Computed values

Crystal, Symmetry, Case, Functional, Result
Sc-Au-Al compound Sc3Au4Al7, C2/m, -, r²SCAN, wavelength (dip in reflectance) 440 nm; reflectance (dip in reflectance) 50 %
Pd-Al-Sn compound Pd15AlSn4, P4/mmm, -, r²SCAN, "electrons per atom (filled shells, Sn 5p) 2.4; band centre from the Fermi level (filled shells, Sn 5p) -4.18 eV"
Ca-Ag-Ga compound Ca4Ag3Ga, Pmm2, -, r²SCAN, width of hyperbolic range 0.00 eV; mean interband ε2 from 800 to 2500 nm 35
La-In-Sn compound La2InSn8, P4/mmm, Sn-119 Mossbauer data, r²SCAN, mean isomer shift against CaSnO3 or SnO2 2.55 mm/s